With DFT-HSE06, we obtain for Li3SbSe4 (space group Pmn21) a calculated direct band gap of 2.57 eV and a calculated Eg (with SOC) of 2.29 eV.
Calculations on (AsH3)(H2S)7(As4S4)4 (space group P1) with DFT-HSE06 yield a calculated direct band gap of 2.81 eV.
With HSEsol, we obtain for PrCsS2 (space group P6_3/mmc) (remark: 4f levels left out) a calculated direct band gap of 3.36 eV.
Calculations on SnMgRb2Se2S2 (space group P-42_1m) with DFT-HSE06 yield a calculated direct band gap of 3.17 eV.
With DFT-HSE06, we obtain for V3Hf2KO12 (space group R-3c) a calculated direct band gap of 4.65 eV.
Calculations on ScYCaO4 (space group Pnma) with DFT-HSE06 yield a calculated direct band gap of 5.16 eV and a calculated Eg (with SOC) of 5.15 eV.
With r2SCANh, we obtain for Be2ZnN2 (space group R-3m) a calculated direct band gap of 2.80 eV, a ρ of 4.19 g/cm³ and an energy relative to the most stable decomposition products of 129 meV per atom.
Calculations on Y2AgKF8 (space group P2_1/m) with DFT-HSE06 yield a calculated direct band gap of 5.71 eV and a calculated Eg (with SOC) of 5.52 eV.
With DFT-HSE06, we obtain for LaBaKSiO5 (space group Ima2) a calculated direct band gap of 5.17 eV.
With DFT-HSE06, we obtain for Be2Si2C3 (space group P4_2/nmc) a calculated direct band gap of 1.76 eV.
Calculations on rhombohedral CsGeBr3 with HSE06+D3 yield a calculated direct band gap of 1.40 eV, a calculated Eg (with SOC) of 1.32 eV, a ρ of 4.34 g/cm³ and an energy relative to the most stable decomposition products of -27 meV per atom.
With DFT-HSE06, we obtain for half-Heusler PtTiGe (space group F-43m) a calculated direct band gap of 2.57 eV.
With DFT-HSE06, we obtain for ZnHoPO (space group P4/nmm) (remark: 4f levels left out) a calculated direct band gap of 1.99 eV.
With DFT-HSE06, we obtain for chalcopyrite CuTlS2 a calculated direct band gap of 0.22 eV, a ρ of 6.17 g/cm³ and an energy relative to the most stable decomposition products of -38 meV per atom. In experiments on it, the density is 6.32 g/cm³ (chalcopyrite).
Calculations on MoLiTe2Cl (space group R3m) with DFT-HSE06 yield a calculated direct band gap of 1.18 eV and a calculated Eg (with SOC) of 0.86 eV.
Calculations on Hg2P2Se6 (space group C2/m) with DFT-HSE06 yield a calculated direct band gap of 2.05 eV.